Simulation summary

According to HISS, a Si dangling bond (backed by two Si and one Ge, a centre of the Pb family) with added CH3 near the interface of SiO2 on pseudomorphic Si0.75Ge0.25(001) with the in-plane lattice constant of Si (0.9 Å from interface 1 on the Si0.75Ge0.25 side) (remark: one site in one model; the site was built around H, so may be tight; a lower structure may be missing; its depth differs with its charge; not checked against measurements) has a passivation reaction energy (negative if exothermic) exchanging atoms with graphite and H2 molecules (Fermi level at mid-gap of Si0.75Ge0.25) of -1.98 eV and a ΔE_pass for CH4 → 1/2 H2 passivation (exothermic < 0), EF at midgap of Si0.75Ge0.25 of -0.53 eV.